We ran DFT-r2SCAN on orthorhombic Ba2SiO4 (Pnma) and found that its electronic permittivity by r2SCAN is 3.35.
We ran DFT (LDA) on Ni2Rh2Ir (C2/m) and found that its net magnetic moment is 0.00 μB per atom.
We ran Eliashberg theory (on r²SCAN's linear response, with PBEsol's spin-orbit correction) on Pt3Te (I4/mmm) (spin-orbit: if heavy) and found that its coherence length without defects in r2SCAN, with any correction for spin-orbit coupling is 660 nm and its product of λ and the phonons' mean square energy in r2SCAN, with any correction for spin-orbit coupling is 63 meV².
We ran DFT-r2SCAN on Ag4Mn3PdO6 (C2/m) and found that its bulk modulus is 134 GPa.
When LiVO3 (P21/c) (temperature: 300) is calculated with DFT-r2SCAN, the lattice thermal conductivity in its best direction at 300 K by the Boltzmann equation in r2SCAN is 2.33 W/(m K), the mean lattice thermal conductivity with one isotope of each element at 300 K by the Boltzmann equation in r2SCAN is 1.63 W/(m K), the share of the heat-carrying phonons' scattering that is by four-phonon collisions at 300 K by the Boltzmann equation in r2SCAN is 19.0 %, the free path beyond which half of the heat is carried at 300 K by the Boltzmann equation in r2SCAN is 2.9 nm, the lattice thermal conductivity along a at 300 K by the Boltzmann equation in r2SCAN is 2.33 W/(m K) and the lattice thermal conductivity along b at 300 K by the Boltzmann equation in r2SCAN is 1.36 W/(m K).
When MnCrN2 (P4/mmm) is calculated with r²SCAN, at 300 K with vibrations, the volume at 300 K with vibrations by r2SCAN is 9.15 Å³ per atom.
When ordered Hf0.5Zr0.5N (P63/mmc) is calculated with DFT-r2SCAN, the density is 10.40 g/cm³, the energy above competing phases is -34 meV/atom, the cohesive energy is 7.38 eV/atom and the states at Fermi level is 0.06 per eV per atom.
We ran r²SCAN+rVV10 on Nb3Sb2Te5 (I-43m) and found that its net magnetic moment is 0.00 μB per atom.
We ran r²SCAN+rVV10 on a (010)-oriented NaGeNbO5 surface (Cc) (remark: perhaps lowered by a distortion) and found that its surface energy is 1.43 J/m².
When a (01-12)-oriented InMoO3 surface (R3c) is calculated with r²SCAN+U (remark: may be polar), the surface energy is 1.42 J/m².
When BaCaNi2H6 (Fm-3m) is calculated with DFT-PBEsol, the shear modulus is 47 GPa and the Young's modulus is 120 GPa.
We ran DFT-r2SCAN on a (100)-oriented Ba2PbTiO6 surface (P4mm) and found that its surface energy is 1.11 J/m².